Calculated properties

Within optB88-vdW, CsAlSeTe (Fmmm) (-1.5% uniaxial strain along [010]) is found to have a mean electron mass of 0.42 electron masses.

Within PBE, yttrium scandate (No. 156) is found to have a theoretical band gap of 3.70 eV. In experiments on YScO3 (amorphous), the band gap is 6.0 eV (film).

Within PBE, Fe3GaBi (No. 166) (under biaxial strain of +1.6% in the (0001) plane) is found to have a volume of 15.8 Å³ per atom.

Bi2O2Se (I4/mmm) (-1.6% biaxial strain in the (001) plane) was studied in MACE-MPA-0 (machine-learned potential), where its lowest optical phonon at the zone centre (negative if imaginary) equals 53.85 cm⁻¹.

Bi-IV (Cmce) (+5.4% shear strain between [010] and [100]) was studied in PBE, where its energy relative to the unstrained cell equals 4.566 meV/atom and its shear stress equals 0.761 GPa.

Within PBEsol, Nb2CuAl (No. 47) (under biaxial strain of +2% in the (001) plane) (remark: doubtful) is found to have an energy relative to the unstrained cell of 8.550 meV/atom.

RuTa4 (No. 139) (under 3 GPa pressure) was studied in PBE, where its lattice constant a equals 3.219 Å, its lattice constant c equals 16.45 Å, its density equals 16.08 g/cm³, its mean distance to the nearest neighbour equals 2.788 Å and its mean distance from the Ta site to its 12 nearest neighbours equals 2.949 Å.

Hf3ZrNb2N6 (P3m1) (-2% biaxial strain in the (0001) plane) was studied in PET-MAD-S 1.6 (machine-learned potential), where its energy relative to the unstrained cell equals 8.311 meV/atom and its mean in-plane stress, positive in tension equals -5.625 GPa.

rock-salt tin monosulfide (No. 225) was studied in PBEsol (remark: doubtful), where its longitudinal speed of sound in a polycrystal equals 4.516 km/s, its transverse speed of sound in a polycrystal equals 2.438 km/s and its elastic Debye temperature equals 282.3 K. Experimentally, SnS (Pnma) has a longitudinal speed of sound of 3715 m/s, or 3.715 km/s (ultrasonic pulse echo) and a transverse speed of sound of 1701 m/s (ultrasonic pulse echo). Experimentally, SnS (orthorhombic, Pnma) has a Debye temperature of 270 K (80 K).

Within SevenNet-0 (machine-learned potential), wurtzite GaP (P63mc) (+1.6% biaxial strain in the (10-10) plane) is found to have an energy relative to the unstrained cell of 4.054 meV/atom and a mean in-plane stress, positive in tension of 1.948 GPa.

AlB5P6 (Cm) was studied in SevenNet-l3i5 (machine-learned potential), where its energy of formation equals -0.38 eV per atom.

SrSc2TiO6 (No. 155) was studied in BLYP (remark: doubtful), where its hole mass (harmonic mean over directions) equals 1.760 m_e.

Within rSCAN, Hf2SnO6 (No. 71) (remark: doubtful) is found to have a hole mass (harmonic mean over directions) of 1.220 m_e.

A nanosheet of W3S4Se2 was studied in WC, where its hole mass (harmonic mean over directions) equals 0.441 m_e.

Within vdW-DF2, Sr2HfZrO6 (No. 53) is found to have a volume of 14.7 Å³ per atom.

Within PET-OMat-S (machine-learned potential), Co3Ni4Cu (No. 99) (+2% [100] uniaxial strain) is found to have a volume of 11.0 Å³ per atom.

Within PBEsol, CaCl2-type calcium bromide (No. 58) (under biaxial strain of +1.2% in the (100) plane) is found to have a lowest optical phonon at the zone centre (negative if imaginary) of 36.82 cm⁻¹.

Within LDA (VWN), ScYN2 (No. 156) (cell parameters taken from ScInN2) is found to have a mean electron mass of 0.61 electron masses.

Within LDA, CuCoSe2 (No. 156) (remark: not the ground state) is found to have a net moment of 0.26 μB per atom.

Ba3GaPO7 (P63mc) was studied in PBE (remark: doubtful), where its hole mass (harmonic mean over directions) equals 5.994 m_e.

Within CHGNet 0.3.0 (machine-learned potential), CdZn2S2Se (I-4m2) (-1% uniaxial strain along [100]) is found to have a volume of 23.3 Å³ per atom.

Within r2SCAN, HfTi2TaO8 (Imm2) is found to have a volume of 11.4 Å³ per atom.

Within SevenNet-l3i5 (machine-learned potential), La2MnSiO6 (P-1) (remark: not the ground state) is found to have a volume of 12.0 Å³ per atom.

K2TaNbO6 (Pm) (+3% uniaxial strain along [001]) was studied in PBE, where its theoretical smallest direct gap equals 2.680 eV.

6H-silicon carbide (initial symmetry P63mc, configuration 2) was studied in r2SCAN (remark: doubtful: it includes the strain energy of another functional's geometry), where its energy of formation equals -0.36 eV per atom. As measured, it has a formation enthalpy of -65.2 kJ/mol (6H, 298 K).

Within PBE, Sr2TiRuO6 (No. 87) ((110) plane strained biaxially by -3%, remaining dimensions unchanged) is found to have a mean distance to the nearest neighbour of 2.062 Å, a shortest distance from O to its first shell of neighbours of 1.898 Å and a longest distance from O to its first shell of neighbours of 1.978 Å.

Within PBE, Ru5Ni3Ag2 (No. 65) is found to have a density of 10.88 g/cm³, a mean distance to the nearest neighbour of 2.576 Å, a lattice constant a of 3.714 Å, a lattice constant b of 18.52 Å, a lattice constant c of 3.980 Å and a mean distance from the Ni site to its 12 nearest neighbours of 2.675 Å.

Within HSE06@PBE, a nanosheet of In2GaSe3 (-1% uniaxial strain along the shortest lattice vector) is found to have a theoretical smallest direct gap of 2.615 eV.

AuAgSn2 (No. 156) was studied in PET-OMat-S (machine-learned potential), where its energy of formation equals -0.10 eV per atom.

Within HSE06, KScHf2O6 (Amm2) is found to have a theoretical smallest direct gap of 5.506 eV.

Within PBEsol, InGa2As2Sb (No. 44) is found to have a volume of 26.3 Å³ per atom.

Within r2SCAN, Sr3MgCoO6 (No. 167) (ferromagnetically ordered) is found to have a largest spin moment on one atom of 0.842 μB.